amorphous In-Ga-Zn oxide (In:Ga:Zn = 5:1:6), Zn atom (bonded to 4 O; to 5 O without the defect; 2.39 Å from the defect) at an O vacancy (charge +2; the missing O was bonded to 2 In and 2 Zn; nearest metals Zn at 2.0 Å, Zn at 2.4 Å, In at 2.4 Å, In at 2.7 Å and Zn at 3.0 Å) by r2SCAN (remark: not checked against measurements; a learned potential made the glass; without the cell's charged background, about 0.2 eV higher per unit of positive charge; with the core hole its sign may differ) => initial-state Zn 1s binding-energy shift (relative to its element's mean in the defect-free film) 0.30 eV, initial-state Zn 1s binding-energy shift (relative to the same atom without the defect) 0.59 eV
amorphous In-Ga-Zn-O (In:Ga:Zn = 1:3:6), Zn atom (bonded to 5 O; 3.78 Å from the defect) at interstitial H (charge +1; as a hydroxyl; nearest metals Ga at 2.3 Å, Zn at 2.5 Å, In at 2.6 Å, In at 2.9 Å and Ga at 2.9 Å) by r2SCAN (remark: not checked against measurements; a learned potential made the glass; without the cell's charged background, about 0.2 eV higher per unit of positive charge; with the core hole its sign may differ) => initial-state Zn 1s binding-energy shift (relative to its element's mean in the defect-free film) -0.51 eV, initial-state Zn 1s binding-energy shift (relative to the same atom without the defect) -0.10 eV
amorphous InGaZnO4 of low density (5.53 g/cm³), Zn atom (neighbours O at 1.89 and 1.98 Å; H at 1.69 and 1.73 Å; nearest metal Zn at 2.95 Å; 1.69 Å from the defect) at an O vacancy holding two H (charge 0; as two H on metals; the missing O was bonded to 1 Ga and 2 Zn; nearest metals Zn at 1.7 Å, Ga at 2.2 Å, Zn at 2.6 Å, Zn at 3.3 Å and Ga at 3.7 Å) by r2SCAN (remark: not checked against measurements; a learned potential made the glass; includes a lasting rearrangement of the glass; with the core hole its sign may differ) => initial-state Zn 1s binding-energy shift (relative to its element's mean in the defect-free film) 0.53 eV, initial-state Zn 1s binding-energy shift (relative to the same atom without the defect) 0.45 eV
amorphous gallium zinc oxide with an atomic Ga:Zn ratio of 1:5, Zn atom (bonded to 4 O; 3.68 Å from the defect) at interstitial H (charge +1; as a hydroxyl; nearest metals Ga at 2.3 Å, Zn at 2.6 Å, Ga at 2.7 Å, Zn at 2.9 Å and Zn at 3.1 Å) by r2SCAN (remark: not checked against measurements; a learned potential made the glass; without the cell's charged background, about 0.2 eV higher per unit of positive charge; with the core hole its sign may differ) => initial-state Zn 1s binding-energy shift (relative to its element's mean in the defect-free film) 0.18 eV, initial-state Zn 1s binding-energy shift (relative to the same atom without the defect) 0.03 eV
amorphous In-Ga-Zn-O (In:Ga:Zn = 1:1:2), Zn atom (bonded to 4 O; to 5 O without the defect; 2.04 Å from the defect) at an O vacancy (charge 0; the missing O was bonded to 1 Ga and 3 Zn; nearest metals Ga at 1.4 Å, Zn at 1.7 Å, Zn at 2.0 Å, Zn at 2.2 Å and In at 2.9 Å) by r2SCAN (remark: not checked against measurements; a learned potential made the glass; with the core hole its sign may differ) => initial-state Zn 1s binding-energy shift (relative to its element's mean in the defect-free film) 0.42 eV, initial-state Zn 1s binding-energy shift (relative to the same atom without the defect) 0.70 eV
amorphous indium zinc oxide with an atomic In:Zn ratio of 1:3, Zn atom (bonded to 4 O; 3.57 Å from the defect) at an O vacancy holding one H (charge -1; as H on metal; the missing O was bonded to 1 In and 3 Zn; nearest metals Zn at 1.5 Å, Zn at 1.8 Å, In at 2.0 Å, Zn at 2.5 Å and Zn at 3.1 Å) by r2SCAN (remark: not checked against measurements; a learned potential made the glass; it may ionize in a larger cell; metals trap two of the electrons, and in HSE06 such forms are almost never as stable as charge +1; without the cell's charged background, about 0.2 eV higher per unit of positive charge; with the core hole its sign may differ) => initial-state Zn 1s binding-energy shift (relative to its element's mean in the defect-free film) 0.09 eV, initial-state Zn 1s binding-energy shift (relative to the same atom without the defect) -0.04 eV
amorphous In-Ga-Zn-O (In:Ga:Zn = 2:1:2), Zn atom (bonded to 3 O; to 4 O without the defect; 2.40 Å from the defect) at interstitial H (charge -1; as a hydroxyl; nearest metals Zn at 2.3 Å, Zn at 2.4 Å, In at 2.5 Å, In at 2.7 Å and In at 3.3 Å) by r2SCAN (remark: not checked against measurements; a learned potential made the glass; metals trap two of the electrons, and in HSE06 such forms are almost never as stable as charge +1; includes a lasting rearrangement of the glass; without the cell's charged background, about 0.2 eV higher per unit of positive charge; with the core hole its sign may differ) => initial-state Zn 1s binding-energy shift (relative to its element's mean in the defect-free film) 0.59 eV, initial-state Zn 1s binding-energy shift (relative to the same atom without the defect) 0.49 eV
amorphous In-Ga-Zn-O (In:Ga:Zn = 2:1:1), Zn atom (bonded to 3 O and 1 H; to 4 O without the defect; 1.85 Å from the defect) at an O vacancy holding one H (charge +1; as H on metal; the missing O was bonded to 1 Ga and 2 Zn; nearest metals Ga at 1.9 Å, Zn at 2.0 Å, Zn at 2.8 Å, Zn at 3.0 Å and Zn at 3.3 Å) by r2SCAN (remark: not checked against measurements; a learned potential made the glass; without the cell's charged background, about 0.2 eV higher per unit of positive charge; with the core hole its sign may differ) => initial-state Zn 1s binding-energy shift (relative to its element's mean in the defect-free film) 0.47 eV, initial-state Zn 1s binding-energy shift (relative to the same atom without the defect) 0.93 eV